DFT results

Pr5GeSi2 (I4/mcm), gap: HSE06, wavelength: 365, period: 100, width: 30, height: 150; Meep, on PBEsol; wire-grid polarisation extinction ratio for 365 nm light 30.0 dB; transmittance of the wire-grid polariser at a wavelength of 365 nm 65 %
V5Ge3C (P6_3/mcm); r²SCAN; atomic volume 13 Å^3/atom
Hf2TcAl (Fm-3m); r²SCAN; density 11.13 g/cm3; formation energy with respect to competing phases 101 meV per atom; cohesive energy per atom 6.09 eV/atom; density of states at the Fermi level 0.38 per eV per atom
SrGaGe (P6_3/mmc); r²SCAN+rVV10; density 5.19 g/cm3; formation energy with respect to competing phases -12 meV per atom; cohesive energy per atom 3.66 eV/atom; density of states at the Fermi level 0.33 per eV per atom
Nb2SiC (P63/mmc); r²SCAN with the coupling to phonons; electronic heat capacity coefficient γel (r2SCAN functional) 3.81 mJ/(mol K²)
HfVSi (P4/nmm), (001) surface; r²SCAN; workfunction 2.9 eV
InGeTe3 (P-31m); HSE06; smallest vertical energy difference, up to 5 eV, between the electron band and the next band near the conduction band edge in HSE06 0.10 eV
tin(IV) selenide (SnSe2) (I-42d); r²SCAN; shear modulus 8 GPa; tensile modulus 20 GPa
Y3AuO (Pnma), temperature: 300; r²SCAN+rVV10 (remark: without scattering by electrons; metallic, and in good metals electrons carry most of the heat; the lattice part leaves out scattering by electrons, so may be too high); κL along the highest-κ direction at 300 K (r2SCAN, BTE) 3.23 W/m-K; κL (avg., isotopically pure, 300 K, r2SCAN-BTE) 2.91 W/m-K; BTE-calculated LTC along the a axis at 300 K using r2SCAN 3.23 W/m-K; BTE-calculated b-direction phonon thermal conductivity κph at 300 K in r2SCAN 2.56 W/m-K; c-axis κ_lat at 300 K from first-principles Boltzmann transport (r²SCAN) 2.95 W/m-K
ZnIn2SnO6 (R3); HSE06; theoretical Eg (direct) 3.07 eV; theoretical band gap with SOC 3.04 eV; density 7.03 g/cm3; formation energy with respect to competing phases 45 meV per atom
YScZn (P4/nmm), wavelength: 633, thickness: 10; PBEsol, from the optical spectrum; plasma frequency ωp of the free electrons 2.45 eV
Ag2InAlSe4 (I-4); r²SCAN; density 5.31 g/cm3; formation energy with respect to competing phases 1 meV per atom; cohesive energy per atom 3.37 eV/atom
CuAlSnSe4 (I-4); r²SCAN+rVV10; density 5.07 g/cm3; formation energy with respect to competing phases 11 meV per atom; cohesive energy per atom 3.76 eV/atom
Sc2ZrC2 (P-3m1); r²SCAN; theoretical electronic band gap 0.0 eV
Mg2VN3 (Cmc2_1); a model fitted to full electron-phonon transport (PBEsol, on bands fitted to HSE06's); p-type PF_max (averaged over directions, model fitted to full electron-phonon matrix elements) 16 μW/(cm K²)
zinc-blende aluminum nitride; a calculation of effective masses (r²SCAN on HSE06's structure, without spin-orbit coupling); electron DOS mass 0.80 m_0; m*_DOS,h 8.55 m_0; direction-averaged hole mass 1.38 m_0; electron effective mass in the lightest direction 0.38 m_0; electron effective mass in the heaviest direction 0.38 m_0; absolute CBM offset between spin channels 0.00 eV
AgGaTeS (Cc); r²SCAN+rVV10; atomic volume 25 Å^3/atom
calcium monophosphide (CaP) (P-62m); r²SCAN; Debye-averaged speed of sound 4.27 km/s; maximum speed of sound in any direction 6.81 km/s; lowest elastic wave velocity along any direction 3.72 km/s; polycrystalline acoustic impedance 16.0 MRayl; minimum lattice thermal conductivity at 300 K (Cahill model) 0.84 W/m-K
Nb2AsO6F (Imma); r²SCAN; atomic volume 14 Å^3/atom
CuAu-ordered InGaP2 (P-4m2); HSE06; theoretical electronic band gap 1.8 eV [measured: InGaP2 (phase not stated): band gap 1.83 eV (p-type)]
Mg3Pd4Bi (Im-3m); r²SCAN; atomic volume 17 Å^3/atom
CdI2-type titanium ditelluride; r²SCAN+D4, with independent particles; k (film, λ = 248 nm) 1.89; real part of the film's complex refractive index at 248 nm 1.55
ZrTa3N4(110) slab (Pm-3m); r²SCAN (remark: perhaps lowered by a distortion); surface energy γ 1.8 J m⁻²
chalcopyrite silver aluminum diselenide (I-42d); HSE06; formation energy from the elements -0.8 eV/atom